r²SCAN+rVV10 predicts that antipolar orthorhombic (Pbca) Hf0.5Zr0.5O2 with Y on 12.5% of the cation sites and compensating vacancies on 3.12% of the O sites (clamped to the polar phase's (111) plane at -2% biaxial strain, in its own lowest orientation, one quasi-random Hf14Zr14Y4O62 cell) (remark: not checked against measurements) has a shortest axis of the pseudocubic unit cell of 5.053 angstrom, an intermediate axis length of the pseudocubic unit cell of 5.098 angstrom and a largest of the three pseudocubic cell lengths of 5.192 angstrom. DFT-PBEsol gives antipolar orthorhombic (Pbca) ZrO2 with Ce on 12.5% of the cation sites (clamped to the polar phase's (001) plane at 0% biaxial strain, in its own lowest orientation, one quasi-random Zr28Ce4O64 cell) (remark: not checked against measurements) a shortest axis of the pseudocubic unit cell of 5.084 angstrom, an intermediate axis length of the pseudocubic unit cell of 5.102 angstrom and a largest of the three pseudocubic cell lengths of 5.290 angstrom. DFT (LDA) predicts that tetragonal (P42/nmc) HfO2 with Ba on 3.12% of the cation sites and Mo on 3.12% of the cation sites (stress-free, one quasi-random Hf30BaMoO64 cell) (remark: not checked against measurements) has a shortest axis of the pseudocubic unit cell of 5.033 angstrom, an intermediate axis length of the pseudocubic unit cell of 5.047 angstrom and a largest of the three pseudocubic cell lengths of 5.143 angstrom. DFT (LDA) gives polar orthorhombic (Pca21) ZrO2 with Nd on 6.25% of the cation sites and compensating vacancies on 1.56% of the O sites (clamped to the polar phase's (001) plane at +2% biaxial strain, in its own lowest orientation, one quasi-random Zr30Nd2O63 cell) (remark: not checked against measurements) a shortest axis of the pseudocubic unit cell of 4.973 angstrom, an intermediate axis length of the pseudocubic unit cell of 5.140 angstrom and a largest of the three pseudocubic cell lengths of 5.339 angstrom. r²SCAN+rVV10 predicts that substoichiometric polar Pca2_1 ZrO2 with uncompensated oxygen vacancies occupying 1.56% of the O sublattice (clamped to the polar phase's (001) plane at 0% biaxial strain, in its own lowest orientation, Zr32O63 cell) (remark: not checked against measurements) has a shortest axis of the pseudocubic unit cell of 5.061 angstrom, an intermediate axis length of the pseudocubic unit cell of 5.074 angstrom and a largest of the three pseudocubic cell lengths of 5.270 angstrom.